First-principles data

GGA-PBEsol run on rhombohedral Zn5CdS6 (space group R3m), -1% uniaxial strain along [0001] finished: V/N = 20.0 Å³ per atom